DFT results

compound & case & functional & remark & ¹⁷O quadrupolar coupling constant C_Q [MHz] \\
\hline
a-InGaZnO$_4$ at a low density of 5.53 g/cm³ & O atom (bonded to 1 In, 1 Ga and 2 Zn at 1.94 to 2.17 Å), defect-free, quenched sample 3 & HSE06 on r2SCAN geometries & such values missed their lab check; a learned potential made the glass; the sign means little, as η is near 1 & -2.43 \\